DFT results

Calculations on ordered ZrIrAl<sub>0.5</sub>Ga<sub>1.5</sub> (Cm, no. 8) with r2SCAN yield an average distance between Ga and its 12 nearest neighbours of 2.892 Å and an average distance between Al and its 12 nearest neighbours of 2.886 Å.
Calculations on ordered Zr<sub>2</sub>ZnIn<sub>0.25</sub>Ga<sub>0.75</sub> (Immm, no. 71) with PBEsol yield an average distance between Ga and its 12 nearest neighbours of 2.955 Å.
Calculations on Ga<sub>3</sub>SiSn<sub>4</sub>Bi<sub>4</sub> (Cm, no. 8) with PBEsol yield an average distance between Ga and its 12 nearest neighbours of 3.231 Å and an average distance between Si and its 12 nearest neighbours of 3.183 Å.
With r2SCAN, we obtain for Mn<sub>6</sub>In<sub>3</sub>GaAl<sub>2</sub> (Cm, no. 8) an average distance between Ga and its 12 nearest neighbours of 2.835 Å and an average distance between In and its 12 nearest neighbours of 2.868 Å.
With r2SCAN, we obtain for V4AlGa5 (P1) an average distance between Ga and its 12 nearest neighbours of 2.751 Å.
Calculations on V4Al5Ga (P-1) with r2SCAN yield an average distance between Ga and its 12 nearest neighbours of 2.738 Å.